DFT results

Ca$_3$CSe (space group Pm$\bar{3}$m, #221) | DFT-LDA (remark: doubtful) | arithmetic mean of the Voigt and Reuss shear moduli: 43.60 GPa | Hill Young's modulus E$_H$: 102.7 GPa | C$_{11}$: 131.4 GPa | C$_{12}$: 14.01 GPa | C$_{44}$: 35.68 GPa | Poisson's ratio (Voigt–Reuss–Hill average): 0.178
Zn8S4Se3Te (space group P3m1) | MACE-MPA-0 (machine-learned potential) | arithmetic mean of the Voigt and Reuss shear moduli: 25.90 GPa | Hill Young's modulus E$_H$: 67.70 GPa | C$_{11}$: 94.60 GPa | C$_{12}$: 44.14 GPa | C$_{13}$: 33.82 GPa | C$_{33}$: 114.6 GPa